DFT results

Crystal & Symmetry & System & Theory & Remark & Result \\
\hline
α-chromium metal & - & (111) surface, 4.9 Å thick film & WC & - & density of states N(E) averaged over approximately EF ± 0.2 eV 1.325 states/eV per atom \\
indium & - & (100)-oriented film, ca. 8 Å thick, outermost indium exchanged for silver & DFT (PBEsol) & doubtful & density of states N(E) averaged over approximately EF ± 0.2 eV 0.500 states/eV per atom \\
body-centered cubic niobium metal & - & (110) surface, 9.2 Å thick film & SCAN & - & density of states N(E) averaged over approximately EF ± 0.2 eV 1.159 states/eV per atom \\
Pb2Rh & I4/mcm & (101) surface, 11.0 Å thick film & RPBE & - & density of states N(E) averaged over approximately EF ± 0.2 eV 0.632 states/eV per atom \\
Mo3WSi8 & Immm & (010) surface, 3.9 Å film & DFT (PBE) & - & density of states N(E) averaged over approximately EF ± 0.2 eV 1.156 states/eV per atom \\
ordered In0.5Ga0.5P0.5Sb0.5 & R3m & - & DFT (PBE) & - & density of states N(E) averaged over approximately EF ± 0.2 eV 0.146 states/eV per atom \\
In2NSb & R3m & (11-20) surface, 7.8 Å thick film & r2SCAN meta-GGA & - & density of states N(E) averaged over approximately EF ± 0.2 eV 0.134 states/eV per atom \\
TaGeC2 & P63mc & (10-10) surface, 11.3 Å thick film & DFT (PBE) & - & density of states N(E) averaged over approximately EF ± 0.2 eV 0.298 states/eV per atom \\
β-cobalt aluminide & - & - & RPBE & - & density of states N(E) averaged over approximately EF ± 0.2 eV 0.436 states/eV per atom; average vF 3.063 10⁵ m/s \\
SnTi2 & P63/mmc & - & DFT (PBEsol) & doubtful & density of states N(E) averaged over approximately EF ± 0.2 eV 0.557 states/eV per atom \\
CrCuTe2 & P-4m2 & isolated sheet, 2 monolayers & rev-vdW-DF2 & - & density of states N(E) averaged over approximately EF ± 0.2 eV 0.633 states/eV per atom; spin polarization P close to the Fermi level 99.95 %; largest local magnetic moment (spin contribution) 2.992 Bohr magnetons \\
PtNiCu2 & C2/m & (010) surface, 5.3 Å film & optB88-vdW & - & density of states N(E) averaged over approximately EF ± 0.2 eV 1.294 states/eV per atom \\
NiRuHf2 & P4/mmm & (110) surface, 9.1 Å thick film & RPBE & - & density of states N(E) averaged over approximately EF ± 0.2 eV 0.827 states/eV per atom \\
CoSBr & Pmmn & - & DFT (PBE) & - & density of states N(E) averaged over approximately EF ± 0.2 eV 0.300 states/eV per atom \\
ordered CoGa0.5Al0.5 & P4/mmm & - & DFT-LDA & - & density of states N(E) averaged over approximately EF ± 0.2 eV 0.555 states/eV per atom; average vF 2.542 10⁵ m/s \\
C11b niobium disilicide & - & (100) surface, 4.9 Å thick film & r2SCAN meta-GGA & doubtful & density of states N(E) averaged over approximately EF ± 0.2 eV 0.493 states/eV per atom \\